DFT results

rhombohedral BiAlO3 (R3c, rhombohedral) by GGA-PBEsol => formation energy from the elements -2.21 eV per atom
Fe2Co2PdPtNi2 (Pmmm), 1 + 1 superlattice by GGA-PBE (remark: doubtful: it includes the strain energy of another functional's geometry) => formation energy from the elements -0.08 eV per atom
MnFeNi2 (I-4m2, tetragonal) by GGA-PBEsol (remark: not the ground state) => formation energy from the elements 0.05 eV per atom
K2PtC2 (P-3m1, trigonal) by r²SCAN => formation energy from the elements -0.23 eV per atom
TaNbAsP (Cm, monoclinic), superlattice, 1/1 stacking by GGA-PBE => formation energy from the elements -0.80 eV per atom
GeBi2Te4, freestanding sheet by rev-vdW-DF2 => formation energy from the elements -0.14 eV per atom
marcasite FeS2 by PET-OMat-S+D3(BJ) (machine-learned potential) => formation energy from the elements -0.75 eV per atom [measured: formation enthalpy -169.4 kJ/mol, or -0.5852 eV/atom (marcasite, 298 K)]
MoWRe6 (P-6m2, hexagonal), superlattice, 2/2 stacking by PET-OMAD-S (machine-learned potential) => formation energy from the elements 0.11 eV per atom
TaNb3As2P2 (Pmm2, orthorhombic) by GGA-PBEsol => formation energy from the elements -0.88 eV per atom
Ta3Nb3As2P4 (Imm2, orthorhombic), superlattice, 1/1 stacking by SevenNet-0 (machine-learned potential) => formation energy from the elements -0.79 eV per atom
In3Ga3P5As (Cm, monoclinic), superlattice, 1/1 stacking by GGA-PBEsol => formation energy from the elements -0.27 eV per atom
Pb3CdSe2S2 (R-3m, rhombohedral), superlattice, 4/4 stacking by GGA-PBEsol => formation energy from the elements -0.52 eV per atom
LaLuTa2O8 (C2, monoclinic), superlattice, 1/1 stacking by SevenNet-0 (machine-learned potential) => formation energy from the elements -3.29 eV per atom
TiClF (P63/mmc) by GGA-PBEsol (remark: doubtful: it includes the strain energy of another functional's geometry) => formation energy from the elements -1.93 eV per atom
CsAuO (Cmcm) by AM05 (remark: doubtful: it includes the strain energy of another functional's geometry) => formation energy from the elements -0.78 eV per atom
NiVPt (P4/nmm, tetragonal), superlattice, 1/1 stacking by RPBE (remark: doubtful: it includes the strain energy of another functional's geometry) => formation energy from the elements 0.15 eV per atom
CoNi2Cu (P3m1) by PET-OMat-S (machine-learned potential) => formation energy from the elements 0.05 eV per atom
V2TaTiC4 (P2/c, monoclinic), superlattice, 2/2 stacking by SevenNet-l3i5 (machine-learned potential) => formation energy from the elements -0.63 eV per atom
Hf2CoP (P2_1/m, monoclinic) by GGA-PBE => formation energy from the elements -0.94 eV per atom
NiMn (P-6m2, hexagonal) by PW91 (remark: doubtful) => formation energy from the elements 0.07 eV per atom
Na6ZnSn2 (C2/m, monoclinic) by GGA-PBEsol (remark: doubtful: it includes the strain energy of another functional's geometry) => formation energy from the elements -0.16 eV per atom
SnSi (R-3m, rhombohedral) by GGA-PBE => formation energy from the elements 0.24 eV per atom
Al3AsSb2 (P3m1) by PBE+D3 => formation energy from the elements -0.25 eV per atom
MgCdS2 (I-42d, tetragonal) by revPBE => formation energy from the elements -1.09 eV per atom
Ta4MoWCo2 (P4/mmm, tetragonal), superlattice, 1/1 stacking by DFT-LDA (remark: doubtful: it includes the strain energy of another functional's geometry) => formation energy from the elements -0.08 eV per atom
WVSe2Te2 (P3m1, trigonal) by vdW-DF-C09 => formation energy from the elements -0.36 eV per atom
Y3AlC (Pm-3m) by SevenNet-l3i5 (machine-learned potential) => formation energy from the elements -0.46 eV per atom
NbWSe2S2 (P3m1, trigonal), superlattice, 4/4 stacking by PBE+D3(BJ) => formation energy from the elements -0.87 eV per atom
CoNiCu2Al4 (P4/mmm), 1 + 1 superlattice by r²SCAN (remark: doubtful: it includes the strain energy of another functional's geometry) => formation energy from the elements -0.45 eV per atom
Y3SiGeF (Pmm2, orthorhombic), superlattice, 1/1 stacking by PET-MAD-S 1.6 (machine-learned potential) (remark: doubtful: it relaxed to a cell whose proportions differ from the given one's by over 8%) => formation energy from the elements -1.32 eV per atom
MoSe2, freestanding sheet by PET-OMAD-S+D3(BJ) (machine-learned potential) => formation energy from the elements -0.53 eV per atom
SrPd2Ge2 (I4/mmm, tetragonal) by GGA-PBE => formation energy from the elements -0.71 eV per atom